Relaxed structures from a DFT study of trifluoroacetylacetone (enol) adsorbed on bare C54-TiSi2(001)

They can include metastable forms and reference structures, such as a clean host or a free molecule. Learned potentials proposed many of the starting structures, and made any amorphous part.

A slab (5 C, 3 F, 5 H, 2 O, 64 Si and 32 Ti atoms), relaxed in r2SCAN+rVV10 with the first 48 atoms held:
111
Lattice="12.5473 0 0 -1.763 12.492 0 0 0 27" pbc="T T F"
Si 4.962 0.254 5
Ti 2.242 0.781 5
Si 12.07 1.307 5
Si 9.447 1.816 5
Ti 6.727 2.342 5
Si 4.008 2.869 5
Si 1.384 3.377 5
Ti 11.212 3.904 5
Si 8.493 4.43 5
Si 5.869 4.939 5
Ti 3.15 5.465 5
Si 0.43 5.992 5
Si 10.354 6.5 5
Ti 7.635 7.027 5
Si 4.915 7.553 5
Si 2.292 8.062 5
Ti -0.428 8.588 5
Si 9.4 9.115 5
Si 6.776 9.623 5
Ti 4.057 10.15 5
Si 1.337 10.676 5
Si -1.286 11.184 5
Ti 8.542 11.711 5
Si 5.822 12.238 5
Ti 0 0 7.127
Si 9.828 0.527 7.127
Si 7.204 1.035 7.127
Ti 4.485 1.562 7.127
Si 1.765 2.088 7.127
Si 11.689 2.596 7.127
Ti 8.97 3.123 7.127
Si 6.25 3.65 7.127
Si 3.627 4.158 7.127
Ti 0.907 4.684 7.127
Si 10.735 5.211 7.127
Si 8.112 5.719 7.127
Ti 5.392 6.246 7.127
Si 2.673 6.773 7.127
Si 0.049 7.281 7.127
Ti 9.877 7.808 7.127
Si 7.157 8.334 7.127
Si 4.534 8.842 7.127
Ti 1.815 9.369 7.127
Si -0.905 9.896 7.127
Si 9.019 10.404 7.127
Ti 6.299 10.931 7.127
Si 3.58 11.457 7.127
Si 0.956 11.965 7.127
Ti 2.68 3.131 9.245
Ti -0.869 6.25 9.24
Si 6.303 7.316 9.22
Ti 8.103 9.356 9.239
Ti 6.257 0.006 9.303
Si 3.54 0.589 9.283
Si 0.902 1.067 9.255
Ti 10.759 1.552 9.331
Si 8.06 2.052 9.3
Si 5.414 2.611 9.276
Si -0.042 3.702 9.286
Si 9.892 4.196 9.27
Si 4.467 5.201 9.267
Si 1.851 5.676 9.29
Si 8.943 6.801 9.307
Ti 3.592 7.815 9.314
Si 0.901 8.298 9.259
Si 10.827 8.791 9.294
Si 5.368 9.908 9.259
Si 2.728 10.418 9.262
Ti 0.036 10.933 9.349
Si 9.875 11.422 9.254
Si 7.248 11.914 9.3
Ti 7.197 4.658 9.41
Si 6.627 6.221 11.288
Si 11.315 0.067 11.354
Si 5.763 1.43 11.37
Ti 0.382 2.388 11.386
Si 10.214 3.031 11.352
Ti 4.943 3.921 11.442
Si -0.472 5.035 11.445
Si 4.09 6.388 11.372
Ti 1.422 6.983 11.396
Si 8.523 8.137 11.442
Ti 5.801 8.602 11.385
Si 3.072 9.286 11.395
Si 0.538 9.411 11.394
Ti 10.388 10.104 11.393
Si 7.677 10.539 11.436
Si 5.02 11.088 11.361
Ti 2.21 11.756 11.359
Si -0.46 12.46 11.387
Si 3.115 1.927 11.462
Si 2.239 4.316 11.451
Ti 9.366 5.497 11.476
Si 11.219 7.431 11.46
Ti 8.548 0.694 11.55
Si 7.707 3.162 11.604
O 8.646 0.858 13.427
O 8.366 5.106 13.423
C 7.909 3.714 13.572
F 5.533 4.28 13.591
C 9.216 1.667 14.299
C 6.604 3.743 14.341
H 8.721 5.432 14.263
C 8.923 2.984 14.378
H 11.016 0.57 14.548
F 6.202 2.53 14.687
H 9.44 3.567 15.138
C 10.233 1.011 15.175
F 6.636 4.517 15.437
H 9.769 0.19 15.727
H 10.683 1.711 15.876

A slab (5 C, 3 F, 5 H, 2 O, 64 Si and 32 Ti atoms), relaxed in r2SCAN+rVV10 with the first 48 atoms held:
111
Lattice="12.5473 0 0 -1.763 12.492 0 0 0 27" pbc="T T F"
Si 4.962 0.254 5
Ti 2.242 0.781 5
Si 12.07 1.307 5
Si 9.447 1.816 5
Ti 6.727 2.342 5
Si 4.008 2.869 5
Si 1.384 3.377 5
Ti 11.212 3.904 5
Si 8.493 4.43 5
Si 5.869 4.939 5
Ti 3.15 5.465 5
Si 0.43 5.992 5
Si 10.354 6.5 5
Ti 7.635 7.027 5
Si 4.915 7.553 5
Si 2.292 8.062 5
Ti -0.428 8.588 5
Si 9.4 9.115 5
Si 6.776 9.623 5
Ti 4.057 10.15 5
Si 1.337 10.676 5
Si -1.286 11.184 5
Ti 8.542 11.711 5
Si 5.822 12.238 5
Ti 0 0 7.127
Si 9.828 0.527 7.127
Si 7.204 1.035 7.127
Ti 4.485 1.562 7.127
Si 1.765 2.088 7.127
Si 11.689 2.596 7.127
Ti 8.97 3.123 7.127
Si 6.25 3.65 7.127
Si 3.627 4.158 7.127
Ti 0.907 4.684 7.127
Si 10.735 5.211 7.127
Si 8.112 5.719 7.127
Ti 5.392 6.246 7.127
Si 2.673 6.773 7.127
Si 0.049 7.281 7.127
Ti 9.877 7.808 7.127
Si 7.157 8.334 7.127
Si 4.534 8.842 7.127
Ti 1.815 9.369 7.127
Si -0.905 9.896 7.127
Si 9.019 10.404 7.127
Ti 6.299 10.931 7.127
Si 3.58 11.457 7.127
Si 0.956 11.965 7.127
Ti 2.683 3.132 9.242
Si 4.478 5.186 9.225
Ti 11.656 6.244 9.244
Ti 8.101 9.361 9.247
Si 3.536 0.574 9.299
Si 0.913 1.068 9.256
Ti 10.747 1.559 9.349
Si 8.053 2.074 9.262
Si 5.415 2.585 9.257
Si -0.043 3.699 9.292
Si 9.882 4.194 9.258
Ti 7.189 4.679 9.319
Si 1.838 5.694 9.307
Si 8.932 6.816 9.287
Si 6.314 7.295 9.268
Si 0.887 8.298 9.268
Si 10.83 8.791 9.288
Si 5.372 9.878 9.277
Si 2.727 10.425 9.303
Ti 0.029 10.942 9.325
Si 9.883 11.425 9.254
Si 7.243 11.904 9.284
Ti 4.522 12.486 9.303
Ti 3.585 7.835 9.403
Si 4.118 6.278 11.295
Si 0.618 9.499 11.335
Si 11.241 0.03 11.385
Ti 8.571 0.736 11.36
Si 5.768 1.411 11.356
Si 3.108 1.938 11.433
Ti 0.397 2.386 11.395
Si 10.248 3.083 11.394
Si 7.713 3.205 11.396
Ti 4.972 3.888 11.381
Si 2.243 4.349 11.441
Ti 9.345 5.505 11.391
Si 6.66 6.106 11.37
Si 11.226 7.456 11.447
Si 8.577 8.175 11.445
Ti 5.868 8.583 11.45
Ti 10.417 10.111 11.387
Si 5.018 11.068 11.367
Si -0.526 12.419 11.359
Si -0.443 5.048 11.457
Ti 1.386 6.993 11.485
Si 7.687 10.573 11.462
Ti 2.24 11.767 11.538
Si 3.127 9.288 11.657
O 2.223 11.651 13.412
O 1.999 7.491 13.495
F 5.363 8.56 13.629
C 2.93 8.679 13.622
H 1.226 7.716 14.036
F 4.29 6.755 14.216
C 4.199 8.079 14.276
C 1.972 10.916 14.464
C 2.284 9.602 14.587
H 0.351 12.075 15.194
F 4.398 8.426 15.547
H 2.073 9.163 15.56
C 1.294 11.666 15.569
H 3.676 0.022 15.867
H 1.097 11.038 16.435

A slab (5 C, 3 F, 5 H, 2 O, 64 Si and 32 Ti atoms), relaxed in r2SCAN+rVV10 with the first 48 atoms held:
111
Lattice="12.5473 0 0 -1.763 12.492 0 0 0 27" pbc="T T F"
Si 4.962 0.254 5
Ti 2.242 0.781 5
Si 12.07 1.307 5
Si 9.447 1.816 5
Ti 6.727 2.342 5
Si 4.008 2.869 5
Si 1.384 3.377 5
Ti 11.212 3.904 5
Si 8.493 4.43 5
Si 5.869 4.939 5
Ti 3.15 5.465 5
Si 0.43 5.992 5
Si 10.354 6.5 5
Ti 7.635 7.027 5
Si 4.915 7.553 5
Si 2.292 8.062 5
Ti -0.428 8.588 5
Si 9.4 9.115 5
Si 6.776 9.623 5
Ti 4.057 10.15 5
Si 1.337 10.676 5
Si -1.286 11.184 5
Ti 8.542 11.711 5
Si 5.822 12.238 5
Ti 0 0 7.127
Si 9.828 0.527 7.127
Si 7.204 1.035 7.127
Ti 4.485 1.562 7.127
Si 1.765 2.088 7.127
Si 11.689 2.596 7.127
Ti 8.97 3.123 7.127
Si 6.25 3.65 7.127
Si 3.627 4.158 7.127
Ti 0.907 4.684 7.127
Si 10.735 5.211 7.127
Si 8.112 5.719 7.127
Ti 5.392 6.246 7.127
Si 2.673 6.773 7.127
Si 0.049 7.281 7.127
Ti 9.877 7.808 7.127
Si 7.157 8.334 7.127
Si 4.534 8.842 7.127
Ti 1.815 9.369 7.127
Si -0.905 9.896 7.127
Si 9.019 10.404 7.127
Ti 6.299 10.931 7.127
Si 3.58 11.457 7.127
Si 0.956 11.965 7.127
Ti 6.263 -0.001 9.235
Ti 2.68 3.123 9.246
Ti -0.871 6.253 9.242
Si 6.286 7.329 9.221
Ti 8.096 9.373 9.241
Si 3.537 0.586 9.286
Si 0.906 1.069 9.258
Ti 10.76 1.558 9.324
Si 8.057 2.031 9.272
Si 5.42 2.588 9.315
Si -0.036 3.704 9.29
Si 9.898 4.19 9.278
Si 4.481 5.18 9.286
Si 1.861 5.67 9.296
Si 8.944 6.808 9.31
Ti 3.599 7.812 9.324
Si 0.905 8.299 9.262
Si 10.826 8.794 9.288
Si 5.355 9.936 9.29
Si 2.722 10.433 9.259
Si 9.868 11.432 9.259
Si 7.245 11.92 9.306
Ti 7.196 4.666 9.386
Ti 0.025 10.932 9.351
Si 6.697 6.247 11.279
Si 11.281 0.073 11.381
Si 5.852 1.265 11.373
Si 3.188 1.91 11.449
Ti 0.389 2.393 11.393
Si 10.24 3.023 11.368
Si 2.275 4.328 11.448
Si -0.485 5.048 11.45
Si 4.131 6.37 11.381
Ti 1.432 6.98 11.398
Si 8.533 8.171 11.442
Ti 5.786 8.617 11.4
Si 3.096 9.314 11.383
Si 0.562 9.416 11.393
Ti 10.401 10.112 11.384
Si 7.647 10.563 11.447
Si 4.964 11.247 11.418
Ti 2.208 11.763 11.38
Si -0.499 12.455 11.382
Ti 8.566 0.74 11.464
Si 7.739 3.178 11.469
Ti 9.351 5.504 11.478
Si 11.217 7.442 11.458
Ti 5.016 3.916 11.585
C 7.321 3.631 13.341
O 5.964 4.042 13.311
F 8.382 1.464 13.777
C 8.28 4.721 13.756
H 9.321 4.426 13.884
H 6.081 5.462 14.146
C 7.453 2.408 14.278
F 6.321 1.736 14.429
C 7.893 5.878 14.383
O 6.616 6.208 14.54
H 8.628 7.863 14.53
H 9.87 6.611 14.759
C 8.833 6.876 14.953
F 7.921 2.693 15.499
H 8.663 6.942 16.031

The free adsorbate (5 C, 3 F, 5 H and 2 O atoms), relaxed in r2SCAN+rVV10:
15
pbc="F F F"
C 1.709 -1.855 0.28
C 0.415 -1.134 -0.021
O -0.581 -1.729 -0.379
C 0.477 0.328 0.155
C -0.521 1.212 -0.018
O -0.386 2.536 0.159
C -1.955 0.877 -0.433
F -1.993 0.318 -1.645
F -2.538 0.058 0.446
F -2.695 1.994 -0.486
H 2.022 -1.661 1.309
H 1.576 -2.923 0.13
H 2.507 -1.486 -0.369
H 1.438 0.736 0.459
H 0.524 2.727 0.413

A slab (5 C, 3 F, 5 H, 2 O, 64 Si and 32 Ti atoms), relaxed in rev-vdW-DF2 with the first 48 atoms held:
111
Lattice="12.6175 0 0 -1.7729 12.5619 0 0 0 27.1512" pbc="T T F"
Si 4.99 0.255 5.028
Ti 2.255 0.785 5.028
Si 12.138 1.314 5.028
Si 9.5 1.826 5.028
Ti 6.765 2.355 5.028
Si 4.03 2.885 5.028
Si 1.392 3.396 5.028
Ti 11.275 3.926 5.028
Si 8.541 4.455 5.028
Si 5.902 4.967 5.028
Ti 3.168 5.496 5.028
Si 0.432 6.026 5.028
Si 10.412 6.536 5.028
Ti 7.678 7.066 5.028
Si 4.942 7.595 5.028
Si 2.305 8.107 5.028
Ti -0.43 8.636 5.028
Si 9.453 9.166 5.028
Si 6.814 9.677 5.028
Ti 4.08 10.207 5.028
Si 1.344 10.736 5.028
Si -1.293 11.247 5.028
Ti 8.59 11.777 5.028
Si 5.855 12.306 5.028
Ti 0 0 7.167
Si 9.883 0.53 7.167
Si 7.244 1.041 7.167
Ti 4.51 1.571 7.167
Si 1.775 2.1 7.167
Si 11.755 2.611 7.167
Ti 9.02 3.141 7.167
Si 6.285 3.67 7.167
Si 3.647 4.181 7.167
Ti 0.912 4.71 7.167
Si 10.795 5.24 7.167
Si 8.157 5.751 7.167
Ti 5.422 6.281 7.167
Si 2.688 6.811 7.167
Si 0.049 7.322 7.167
Ti 9.932 7.852 7.167
Si 7.197 8.381 7.167
Si 4.559 8.892 7.167
Ti 1.825 9.421 7.167
Si -0.91 9.951 7.167
Si 9.069 10.462 7.167
Ti 6.334 10.992 7.167
Si 3.6 11.521 7.167
Si 0.961 12.032 7.167
Si 3.569 0.587 9.33
Si 0.905 1.065 9.307
Si 8.115 2.061 9.345
Si 5.439 2.624 9.327
Ti 2.697 3.148 9.3
Si -0.035 3.719 9.335
Si 9.941 4.21 9.325
Si 4.497 5.237 9.32
Si 1.853 5.712 9.339
Ti -0.874 6.285 9.293
Si 6.331 7.352 9.273
Si 0.91 8.353 9.312
Si 10.88 8.844 9.343
Ti 8.146 9.409 9.291
Si 5.406 9.965 9.31
Si 2.735 10.475 9.312
Si 9.936 11.491 9.307
Ti 6.293 0.006 9.351
Ti 10.82 1.561 9.376
Si 9.002 6.838 9.355
Ti 3.612 7.86 9.36
Ti 0.035 10.994 9.391
Si 7.283 11.983 9.35
Ti 7.237 4.684 9.463
Si 11.37 0.083 11.42
Si 5.811 1.436 11.437
Ti 0.392 2.393 11.436
Si 10.275 3.03 11.423
Si 6.661 6.247 11.359
Si 4.099 6.437 11.443
Ti 1.418 7.031 11.449
Ti 5.838 8.652 11.435
Ti 10.439 10.167 11.446
Si 5.043 11.158 11.43
Ti 2.234 11.819 11.416
Si 3.152 1.914 11.515
Ti 4.967 3.944 11.487
Si 2.236 4.358 11.51
Si -0.464 5.048 11.506
Ti 9.424 5.522 11.52
Si 11.269 7.483 11.524
Si 8.578 8.173 11.503
Si 3.095 9.324 11.458
Si 0.532 9.491 11.46
Si 7.713 10.609 11.5
Si -0.459 12.505 11.452
Ti 8.588 0.706 11.6
Si 7.748 3.192 11.665
O 8.702 0.882 13.479
O 8.414 5.146 13.476
C 7.96 3.749 13.641
F 5.568 4.316 13.669
H 8.772 5.491 14.32
C 9.282 1.694 14.354
C 8.988 3.018 14.434
C 6.653 3.776 14.42
H 11.1 0.598 14.586
F 6.252 2.552 14.773
C 10.311 1.036 15.222
H 9.516 3.605 15.194
F 6.688 4.558 15.526
H 9.853 0.205 15.781
H 10.767 1.74 15.929

A slab (5 C, 3 F, 5 H, 2 O, 64 Si and 32 Ti atoms), relaxed in vdW-DF2 with the first 48 atoms held:
111
Lattice="12.8861 0 0 -1.8106 12.8293 0 0 0 27.729" pbc="T T F"
Si 5.096 0.261 5.135
Ti 2.303 0.802 5.135
Si 12.396 1.342 5.135
Si 9.702 1.865 5.135
Ti 6.909 2.405 5.135
Si 4.116 2.946 5.135
Si 1.421 3.468 5.135
Ti 11.515 4.009 5.135
Si 8.722 4.55 5.135
Si 6.028 5.072 5.135
Ti 3.235 5.613 5.135
Si 0.442 6.154 5.135
Si 10.634 6.676 5.135
Ti 7.841 7.217 5.135
Si 5.048 7.757 5.135
Si 2.354 8.28 5.135
Ti -0.44 8.82 5.135
Si 9.654 9.361 5.135
Si 6.959 9.883 5.135
Ti 4.166 10.424 5.135
Si 1.373 10.964 5.135
Si -1.321 11.486 5.135
Ti 8.773 12.027 5.135
Si 5.979 12.568 5.135
Ti 0 0 7.319
Si 10.093 0.541 7.319
Si 7.399 1.063 7.319
Ti 4.606 1.604 7.319
Si 1.813 2.144 7.319
Si 12.005 2.666 7.319
Ti 9.212 3.207 7.319
Si 6.419 3.749 7.319
Si 3.725 4.27 7.319
Ti 0.931 4.811 7.319
Si 11.025 5.352 7.319
Si 8.331 5.873 7.319
Ti 5.538 6.415 7.319
Si 2.745 6.956 7.319
Si 0.05 7.478 7.319
Ti 10.144 8.019 7.319
Si 7.35 8.559 7.319
Si 4.656 9.081 7.319
Ti 1.864 9.622 7.319
Si -0.929 10.163 7.319
Si 9.262 10.685 7.319
Ti 6.469 11.226 7.319
Si 3.677 11.766 7.319
Si 0.982 12.288 7.319
Si 11.122 9.03 9.409
Si 10.308 11.625 9.427
Si 8.325 2.147 9.507
Si 5.56 2.647 9.481
Si -0.029 3.826 9.544
Si 10.149 4.228 9.515
Si 4.631 5.31 9.464
Si 1.773 5.936 9.488
Ti 11.976 6.419 9.521
Si 9.141 6.936 9.536
Si 6.551 7.457 9.516
Ti 3.755 7.974 9.53
Si 0.92 8.653 9.502
Si 5.637 10.144 9.527
Si 2.829 10.619 9.464
Ti 0.048 11.283 9.548
Si 7.3 12.306 9.457
Ti 4.627 12.815 9.538
Si 3.56 0.619 9.569
Si 0.988 1.04 9.568
Ti 11.097 1.552 9.579
Ti 2.754 3.248 9.646
Ti 7.328 4.809 9.635
Ti 8.358 9.636 9.587
Si 8.857 12.018 11.297
Si 3.191 5.782 11.493
Ti 2.545 12.018 11.529
Si 6.008 1.515 11.601
Si 10.478 3.032 11.609
Ti 5.078 3.937 11.644
Si 5.791 6.423 11.627
Ti 1.136 7.351 11.603
Si 3.277 9.454 11.614
Ti 10.93 10.128 11.617
Ti 0.426 2.498 11.653
Ti 9.527 5.525 11.688
Si 9.001 8.068 11.69
Ti 6.231 8.929 11.696
Si 0.824 9.999 11.728
Si 5.161 11.281 11.658
Si -1.566 12.718 11.73
Ti 8.64 0.779 11.793
Si -0.591 4.981 11.826
Si 7.895 3.279 11.895
Si 3.539 1.59 11.956
Si 11.472 7.172 12.163
Si 2.559 3.604 12.528
Si 8.406 10.081 12.701
O 8.835 0.909 13.694
O 8.535 5.202 13.685
C 8.096 3.771 13.909
F 5.696 4.346 13.976
H 8.85 5.613 14.512
C 9.447 1.721 14.579
C 9.151 3.042 14.69
C 6.799 3.812 14.713
H 11.277 0.62 14.757
F 6.398 2.572 15.097
C 10.505 1.037 15.413
H 9.684 3.622 15.439
F 6.863 4.608 15.835
H 10.064 0.202 15.963
H 10.971 1.725 16.119

A slab (5 C, 3 F, 5 H, 2 O, 64 Si and 32 Ti atoms), relaxed in optB88-vdW with the first 48 atoms held:
111
Lattice="12.6778 0 0 -1.7814 12.6219 0 0 0 27.2808" pbc="T T F"
Si 5.014 0.257 5.052
Ti 2.265 0.789 5.052
Si 12.195 1.321 5.052
Si 9.545 1.835 5.052
Ti 6.797 2.366 5.052
Si 4.05 2.899 5.052
Si 1.398 3.412 5.052
Ti 11.329 3.945 5.052
Si 8.581 4.476 5.052
Si 5.93 4.99 5.052
Ti 3.183 5.522 5.052
Si 0.434 6.054 5.052
Si 10.462 6.568 5.052
Ti 7.714 7.1 5.052
Si 4.966 7.632 5.052
Si 2.316 8.146 5.052
Ti -0.433 8.677 5.052
Si 9.498 9.21 5.052
Si 6.847 9.723 5.052
Ti 4.099 10.256 5.052
Si 1.351 10.787 5.052
Si -1.299 11.3 5.052
Ti 8.631 11.833 5.052
Si 5.883 12.365 5.052
Ti 0 0 7.201
Si 9.93 0.532 7.201
Si 7.279 1.046 7.201
Ti 4.532 1.578 7.201
Si 1.783 2.11 7.201
Si 11.811 2.623 7.201
Ti 9.063 3.156 7.201
Si 6.315 3.688 7.201
Si 3.665 4.201 7.201
Ti 0.916 4.733 7.201
Si 10.847 5.265 7.201
Si 8.196 5.779 7.201
Ti 5.448 6.311 7.201
Si 2.701 6.843 7.201
Si 0.049 7.357 7.201
Ti 9.98 7.889 7.201
Si 7.231 8.421 7.201
Si 4.581 8.934 7.201
Ti 1.834 9.466 7.201
Si -0.914 9.999 7.201
Si 9.113 10.512 7.201
Ti 6.364 11.045 7.201
Si 3.617 11.576 7.201
Si 0.966 12.089 7.201
Si 0.904 1.074 9.347
Ti 2.709 3.163 9.332
Ti -0.877 6.313 9.327
Si 6.362 7.385 9.31
Ti 8.188 9.451 9.326
Si 5.432 10.015 9.348
Si 9.987 11.545 9.347
Ti 6.321 0.008 9.397
Si 3.586 0.601 9.367
Ti 10.872 1.564 9.426
Si 8.157 2.067 9.38
Si 5.466 2.638 9.366
Si -0.038 3.747 9.377
Si 9.984 4.233 9.364
Si 4.517 5.26 9.358
Si 1.862 5.727 9.383
Si 9.044 6.874 9.4
Ti 3.627 7.901 9.411
Si 0.919 8.388 9.352
Si 10.932 8.875 9.384
Si 2.742 10.527 9.352
Ti 0.036 11.046 9.445
Si 7.323 12.03 9.395
Ti 7.272 4.706 9.511
Si 6.684 6.289 11.405
Ti 2.233 11.888 11.441
Si 11.443 0.063 11.472
Si 5.831 1.456 11.48
Ti 0.381 2.412 11.468
Si 10.319 3.062 11.463
Ti 5.002 3.967 11.523
Si 4.13 6.449 11.485
Ti 1.44 7.054 11.48
Ti 5.86 8.694 11.467
Si 3.099 9.408 11.511
Si 0.538 9.498 11.514
Ti 10.495 10.206 11.477
Si 5.086 11.205 11.474
Si -0.463 12.596 11.503
Ti 8.633 0.708 11.636
Si 3.161 1.951 11.584
Si 2.269 4.319 11.59
Si -0.476 5.103 11.574
Ti 9.456 5.545 11.563
Si 11.329 7.484 11.593
Si 8.613 8.223 11.56
Si 7.76 10.631 11.56
Si 7.792 3.189 11.721
O 8.751 0.876 13.521
O 8.459 5.147 13.531
C 7.997 3.745 13.695
F 5.611 4.342 13.712
C 9.315 1.688 14.408
H 8.83 5.482 14.372
C 9.016 3.009 14.498
C 6.687 3.784 14.467
H 11.134 0.601 14.66
F 6.268 2.56 14.811
C 10.335 1.025 15.287
H 9.526 3.588 15.272
F 6.723 4.558 15.58
H 9.874 0.19 15.828
H 10.774 1.723 16.006

The free adsorbate (5 C, 3 F, 5 H and 2 O atoms), relaxed in optB88-vdW:
15
pbc="F F F"
C 2.487 0.297 0.719
C 1.284 -0.341 0.082
O 1.398 -1.429 -0.534
C 0.001 0.314 0.189
C -1.083 -0.275 -0.396
O -1.036 -1.412 -1.058
C -2.477 0.328 -0.351
F -3.356 -0.531 0.214
F -2.502 1.477 0.365
F -2.918 0.609 -1.6
H 3.375 -0.312 0.539
H 2.639 1.305 0.314
H 2.326 0.407 1.799
H -0.103 1.252 0.72
H -0.037 -1.688 -1.002

A slab (64 Si and 32 Ti atoms), relaxed in vdW-DF2 with the first 48 atoms held:
96
Lattice="12.8861 0 0 -1.8106 12.8293 0 0 0 27.729" pbc="T T F"
Si 5.096 0.261 5.135
Ti 2.303 0.802 5.135
Si 12.396 1.342 5.135
Si 9.702 1.865 5.135
Ti 6.909 2.405 5.135
Si 4.116 2.946 5.135
Si 1.421 3.468 5.135
Ti 11.515 4.009 5.135
Si 8.722 4.55 5.135
Si 6.028 5.072 5.135
Ti 3.235 5.613 5.135
Si 0.442 6.154 5.135
Si 10.634 6.676 5.135
Ti 7.841 7.217 5.135
Si 5.048 7.757 5.135
Si 2.354 8.28 5.135
Ti -0.44 8.82 5.135
Si 9.654 9.361 5.135
Si 6.959 9.883 5.135
Ti 4.166 10.424 5.135
Si 1.373 10.964 5.135
Si -1.321 11.486 5.135
Ti 8.773 12.027 5.135
Si 5.979 12.568 5.135
Ti 0 0 7.319
Si 10.093 0.541 7.319
Si 7.399 1.063 7.319
Ti 4.606 1.604 7.319
Si 1.813 2.144 7.319
Si 12.005 2.666 7.319
Ti 9.212 3.207 7.319
Si 6.419 3.749 7.319
Si 3.725 4.27 7.319
Ti 0.931 4.811 7.319
Si 11.025 5.352 7.319
Si 8.331 5.873 7.319
Ti 5.538 6.415 7.319
Si 2.745 6.956 7.319
Si 0.05 7.478 7.319
Ti 10.144 8.019 7.319
Si 7.35 8.559 7.319
Si 4.656 9.081 7.319
Ti 1.864 9.622 7.319
Si -0.929 10.163 7.319
Si 9.262 10.685 7.319
Ti 6.469 11.226 7.319
Si 3.677 11.766 7.319
Si 0.982 12.288 7.319
Si 11.116 9.039 9.408
Si 8.305 2.162 9.474
Si 5.534 2.662 9.48
Si 10.197 4.177 9.489
Si 4.679 5.356 9.502
Si 1.753 5.933 9.479
Ti 11.974 6.411 9.547
Si 9.215 6.958 9.471
Ti 3.713 8.007 9.503
Si 0.895 8.658 9.511
Si 2.812 10.636 9.471
Si 10.262 11.629 9.464
Si 7.356 12.277 9.462
Ti 4.642 12.826 9.536
Si 3.569 0.618 9.565
Si 0.985 1.033 9.561
Ti 11.103 1.546 9.561
Ti 2.755 3.246 9.634
Si -0.003 3.818 9.555
Ti 7.376 4.81 9.557
Si 6.462 7.455 9.568
Ti 8.342 9.621 9.608
Si 5.623 10.175 9.558
Ti 0.025 11.281 9.566
Si 3.205 5.786 11.394
Ti 2.541 12.038 11.538
Si 8.855 12.008 11.458
Ti 8.634 0.755 11.574
Si 5.993 1.547 11.625
Ti 5.138 3.999 11.638
Ti 9.553 5.48 11.55
Ti 1.133 7.345 11.61
Si 3.342 9.489 11.61
Ti 10.909 10.104 11.625
Ti 0.488 2.476 11.66
Si 10.549 3 11.656
Si 8.002 3.258 11.665
Si 6.696 6.32 11.739
Si 8.834 7.93 11.654
Ti 6.144 8.888 11.706
Si 0.849 9.996 11.739
Si 5.18 11.346 11.692
Si -1.542 12.677 11.738
Si 3.538 1.625 11.923
Si -0.559 4.928 11.855
Si 11.478 7.078 12.222
Si 2.631 3.664 12.533
Si 8.388 9.969 12.688
